DFT results

NaAgO$_2$ [Cmcm, orthorhombic]; GW (G₀W₀@HSE06); computed E$_{gap}$: 2.98 eV
ordered Pd$_4$Ga$_3$Sn$_{0.5}$Ge$_{0.5}$ [R3, rhombohedral], biaxially strained by +1% in the (0001) plane; DFT-PBEsol; computed E$_{gap}$: 0.00 eV
molybdenum(IV) oxide [C2/m, monoclinic]; hybrid DFT (HSE06); computed E$_{gap}$: 0.00 eV
CdI2-type YbI2 [P-3m1]; DD-RSH-CAM (remark: 4f levels left out); computed E$_{gap}$: 5.52 eV
ordered Ba$_{0.5}$Sr$_{0.5}$Mg$_2$O$_3$ [C2/m, monoclinic]; evGW0@PBEsol; computed E$_{gap}$: 4.32 eV
Mo$_2$NiCuAl$_6$ [Amm2, orthorhombic]; hybrid DFT (HSE06); computed E$_{gap}$: 0.00 eV
CdClI [P21/m]; r2SCAN-L; computed E$_{gap}$: 2.70 eV
enstatite (magnesium metasilicate); hybrid DFT (HSE06); computed E$_{gap}$: 6.68 eV [observed: band gap 8.8 eV (enstatite, 300 K, normal-incidence specular reflectance)]